DFT results

La$_2$CuGaO$_6$ in #14 by DFT (r2SCAN) => formation energy -2.6 eV per atom
Tm$_3$Pd$_2$In$_3$ in #189 by DFT (r2SCAN) => density 9.89 g/cm³, energy above competing phases 12 meV/atom, states at Fermi level 0.50 per eV per atom
CeHf2O6 in Pbcn by PBE0 => magnetic moment 0.0 μB per atom
AuCs2N3(101) slab in P4/mbm by r2SCAN+rVV10 => surface energy 0.3 J/m²
NbMo$_7$ (102) in #123 by DFT (r2SCAN) => surface energy 3.1 J/m²
AgBe2GaTe4 in I-4 by HSE06+D3 => formation energy -0.3 eV per atom
Ge3Se5F2 in P-1 by r2SCAN+rVV10 => formation energy -0.8 eV per atom
Ag$_6$BiO$_8$(CO$_3$) in #160 by r2SCAN+rVV10 (remark: the magnetic order is undecided) => largest atomic moment 0.08 μB, magnetisation 0.03 T, size of the spin polarisation at Fermi level 17 %